## nickel(II) telluride, 2D form, biaxially strained in plane by +2.4%
r²SCAN results
density of states N(E) averaged over approximately EF ± 0.2 eV: 0.805 states/eV per atom
average in-plane stress (tensile positive): 1.036 N/m

## barium copper nickel antimonide BaCuNiSb2 [I-4m2], in the BaCuNiAs2 lattice
GGA-PBEsol results
density of states N(E) averaged over approximately EF ± 0.2 eV: 0.397 states/eV per atom

## CdInTeSe [P4/mmm], uniaxially strained by +4.5% along [110]
PBE+D4 results
density of states N(E) averaged over approximately EF ± 0.2 eV: 0.241 states/eV per atom
mean magnitude of the group velocity on the Fermi surface: 10.57 10⁵ m/s
total energy per atom referenced to zero strain: 13.81 meV per atom
longitudinal stress in uniaxial tension (+) or compression (−): 3.382 GPa

## TaNbC2 [P-6m2]
r²SCAN results
density of states N(E) averaged over approximately EF ± 0.2 eV: 0.426 states/eV per atom
mean magnitude of the group velocity on the Fermi surface: 6.301 10⁵ m/s